DFT results

1. amorphous SiO2 with 4.1 OH per nm², butyltrihydroxysilane adsorbed, 1.45 nm² cell, gas at 10 Pa: transition-state theory on HSE06-D3(BJ)//r2SCAN+rVV10 (remark: not checked against measurements; one patch of a glass that a learned potential made; the slab has a lower form) base-10 logarithm of the equilibrium fractional coverage of the intact adsorbate at 250 °C, without reactions -2.7